DFT results

NiPdO3 [R-3] by r²SCAN => V/N 10 Å^3/atom
CuAl5S8 [F-43m, no. 216], temperature: 300 by Boltzmann equation in the hybrid HSE06 => average κL at 300 K (HSE06, BTE) 7.70 W/(m K), smallest principal value of the HSE06 BTE lattice thermal conductivity tensor at 300 K 7.70 W/(m K), lattice thermal conductivity anisotropy ratio κ_max/κ_min at 300 K (BTE, HSE06) 1.00, average phonon broadening relative to mode frequency at 300 K from the BTE with the HSE06 hybrid functional 1.62 %, proportion of lattice thermal conductivity due to interband phonon tunnelling at 300 K (Boltzmann transport, HSE06) 5.62 %
PbSi2O6 [P-31m, no. 162] by r2SCAN+rVV10 => V/N 10 Å^3/atom
Th6IrS4 [Cmcm, no. 63] by r²SCAN => plasma frequency anisotropy ωp,mid/ωp,max along the principal axes 0.76, total solar absorptance of a smooth, flat surface 38 %, luminous transmittance in daylight (10 nm film) 42 %, −Re(ε)/Im(ε) at a wavelength of 633 nm 0.78, reflectance at 633 nm 64 %, polarization-dependent reflectance difference (633 nm) 8 points
(11-20) Fe4CoNi2 surface [R-3m, no. 166] by r²SCAN => surface energy γ 2.3 J/m²
RuPt [P4/nmm, no. 129] by r²SCAN => G 146 GPa, Young's modulus 377 GPa
ZnGa2GeN4 [I-42m, no. 121], temperature: 300, grain: 2 by Boltzmann equation in r2SCAN => average κL at 300 K (BTE, r2SCAN) 88.66 W/(m K), lowest principal lattice thermal conductivity at 300 K from the phonon Boltzmann equation with r2SCAN force constants 87.01 W/(m K), lattice thermal conductivity anisotropy ratio κ_max/κ_min at 300 K (BTE, r2SCAN) 1.06, r2SCAN BTE mode-averaged phonon linewidth normalized by frequency at 300 K 0.39 %, relative coherence contribution to the lattice thermal conductivity at 300 K (BTE, r2SCAN) 0.20 %, r2SCAN-BTE mean phonon thermal conductivity κph at 300 K with 2 nm grains 2.33 W/(m K)
Li2ZnSeS [R3m] by r²SCAN => magnetization M 0.0 μ_B/atom